Computed values

## orthorhombic Li5TlB4 (Pmm2, orthorhombic)
r2SCAN results
net magnetic moment μ: 0.0 μB/atom

## monoclinic Hg2UO4 (P2/m, monoclinic)
r2SCAN+rVV10 results
net magnetic moment μ: 0.0 μB/atom

## tetragonal YCo2Si2 (I4/mmm, tetragonal)
r2SCAN+rVV10 results
net magnetic moment μ: 0.0 μB/atom

## rhombohedral KNaAl2H8 (R-3m, rhombohedral)
r2SCAN+rVV10 results
net magnetic moment μ: 0.0 μB/atom

## YOs2 (Fd-3m)
r2SCAN results
net magnetic moment μ: 0.0 μB/atom

## orthorhombic TlHCO2 (Cmcm, orthorhombic)
r2SCAN results
net magnetic moment μ: 0.0 μB/atom

## LaOs3Al2 (P6/mmm)
PBE results
net magnetic moment μ: 0.0 μB/atom

## rhombohedral Li3Pt2Bi2 (R3m, rhombohedral)
r2SCAN+rVV10 results
net magnetic moment μ: 0.0 μB/atom

## BaTlIn2Pb (I-4m2)
r2SCAN results
net magnetic moment μ: 0.0 μB/atom

## K2PbO2 (P-1)
r2SCAN+rVV10 results
net magnetic moment μ: 0.0 μB/atom

## cubic Na5Pt6Ge6 (Im-3m, cubic)
r2SCAN results
net magnetic moment μ: 0.0 μB/atom

## FeGeSe2 (Aem2)
r2SCAN results
net magnetic moment μ: 0.0 μB/atom